AlInGaAs₃ (Cc) was studied in PBE+D3 (remark: doubtful: it includes the strain energy of another functional's geometry), where its E_mix (ref. In₂GaAs₃ and Al₂GaAs₃, both Imm2) equals 1.913 meV atom⁻¹.